- W(110)-(2×1)-O (0.5 ML, threefold hollow sites), reaction C3H9Si* → CH3* + C2H6Si* at a full inhibitor layer of (dimethylamino)trimethylsilane (bound by SiMe3(NMe2) → SiC3H9* + C2H6N*; 1.2 per nm²), simulation cell cross-section 1.70 nm²: transition-state theory on r²SCAN+rVV10 (remark: this method missed its lab check on layers' densities and losses; the products may lie far above their lowest places; with estimated vibrations) log10 of the reverse rate constant in s⁻¹ at 250 °C 0.6